compound  space group  method  remark  formation energy per atom [eV/atom]
InAlSb<sub>2</sub>  R3m, No. 160  PET-OMat-S (machine-learned potential)  -  -0.11
Na<sub>4</sub>Br<sub>3</sub>Cl  Pm-3m, No. 221  PET-MAD-S 1.6 (machine-learned potential)  -  -1.95
Cd<sub>3</sub>ZnSe<sub>4</sub>  Cmmm, No. 65  LAK  doubtful: it includes the strain energy of another functional's geometry  -0.58
CaZnTe<sub>2</sub>  R-3m, No. 166  PET-OMat-S (machine-learned potential)  -  -0.83
MgGe<sub>2</sub>SnO<sub>5</sub>  P3m1, No. 156  optB88-vdW  -  -1.54
SnMoS2Se2  P3m1  PET-OMAD-S (machine-learned potential)  doubtful: it includes the strain energy of another functional's geometry  -0.39
MnCdCu<sub>4</sub>Si<sub>2</sub>Se<sub>8</sub>  Pm, No. 6  DFT-PBEsol  -  -0.33
MnPtGe  P6<sub>3</sub>/mmc, No. 194  PET-OMat-S (machine-learned potential)  -  -0.30